First-principles data

With PBEsol, we obtain for CdHgZn₆S₈ [#156] an atomic volume of 20.5 Å3/atom.